Computed values

According to transition-state theory on rev-vdW-DF2//r2SCAN+rVV10, the reaction Mo(PhEt)2 → C16H19Mo* + H* (by C-H scission; Mo(PhEt)2 = bis(ethylbenzene)molybdenum) at a full inhibitor layer of 3-hexyne (bound by hexyne → C6H9* + ½ H2; 3.3 per nm²) on bare Mo(110) (1.54 nm² cell, gas at 10 Pa) (remark: not checked against measurements; a structure isn't fully relaxed; with estimated vibrations) has a log10 of the reactive sticking probability at 250 °C of -18.2.
At the r2SCAN-D4//ωB97X-D3(BJ) level, the gas-phase dissociative ionization e⁻ + InCl(NMe2)2 → In(NMe2)2⁺ + Cl + 2 e⁻ (remark: not checked against measurements; a ground state's spin is unsure) shows a 0 K thermochemical threshold energy of 10.37 eV.
At the r2SCAN on HSE06 geometries level, C on O's site in alpha-Al2O3 (R-3c) (charge 0, spin 1, about C2 symmetry, nucleus: Al with 5 O at 1.86 to 1.99 Å and 1 C at 1.94 Å, 1.94 Å from the atom with the most spin, mean of 2 alike) shows an aluminum-27 nuclear quadrupole coupling eQV_zz/h of -10.5 MHz and a net spin within the atom's Voronoi cell of 0.026 electrons.
At the detailed balance with unit sticking on r2SCAN+rVV10//rev-vdW-DF2 level, cod adsorbed on Ir(111) (cod: 1,5-cyclooctadiene) (remark: the same calculation in rev-vdW-DF2 missed its lab check on binding energies) shows a log10 k_des (s⁻¹) at 200 °C of -7.9, a log10 k_des (s⁻¹) at 300 °C of -3.2 and a log10 k_des (s⁻¹) at 400 °C of 0.1.
At the RPBE level, trigonal SiO2 (silica) (P3_121) (α-quartz structure, in hydrostatic tension) shows a hydrostatic tensile stress at a mean linear strain of 10% of 23.2 GPa, a hydrostatic tensile stress at a mean linear strain of 12% of 25.3 GPa, a hydrostatic tensile stress at a mean linear strain of 14% of 26.6 GPa, a hydrostatic tensile stress at a mean linear strain of 15% of 27.0 GPa and a hydrostatic tensile stress at a mean linear strain of 15.2% of 27.1 GPa.
According to PBE0-D3(BJ)/SMD//B3LYP-D4, the aqueous oxidation of the Si-Si bond of Si(OH)3-SiH2BH3⁻ (a cluster model of boron-doped silicon) by peracetic acid (3 further explicit waters, etchant at 1 mol/L, one-step oxidation) (remark: this method missed its lab check) has a G(reactant complex) − G(separated reactants) at 25 °C of 11.3 kJ/mol, a Gibbs energy of the transition state relative to the separated reactants (2 Si-O bonds form, Si-Si breaks, O-O breaks and 2 H transfers, 25 °C) of 79.8 kJ/mol and a Gibbs free energy of the product complex relative to the separated reactants at 25 °C of -520.2 kJ/mol.
At the r2SCAN-D4//ωB97X-D3(BJ) level, electron-impact cracking of SiH3F gas to SiH2F⁺ + H + 2e⁻ (remark: not checked against measurements) shows a 0 K thermochemical threshold energy of 12.06 eV.
At the hybrid DFT (HSE06) level, a near-interfacial O vacancy in the Al2O3/In0.5Ga0.5As(001) heterostructure (As-terminated substrate) (5.2 Å into the amorphous Al2O3 from interface 1, the upper As-terminated (001) face of In0.5Ga0.5As against Al2O3, total charge +1, reaction: H in the O vacancy → the vacancy + H on a nearby anion) (remark: one path at one site in one model; the products have a lower arrangement; not checked against measurements) shows a back-reaction barrier, E_b,rev of 0.21 eV and a ΔE_rxn of 2.94 eV.